[MS0] ZrCu3(0001) slab (P63/mmc), 10.4 Å slab: density of states within about 0.2 eV of the Fermi level = 0.712 states/eV per atom
[hybrid DFT (HSE06)] Sc2RuPd(110) slab (P4/mmm), 9.1 Å slab: density of states within about 0.2 eV of the Fermi level = 0.507 states/eV per atom
[DFT (PBEsol)] Pt5In, film with its surfaces parallel to the (010) planes, thickness ~12 Å, Ni replacing the outermost Pt atoms: density of states within about 0.2 eV of the Fermi level = 1.200 states/eV per atom, spin polarisation near the Fermi level = -44.06 %, largest spin moment on one atom = 0.586 μB
[r2SCAN+SOC] CaAu4Cd2(100) slab (I4/mmm), 3.5 Å slab (remark: doubtful): density of states within about 0.2 eV of the Fermi level = 0.478 states/eV per atom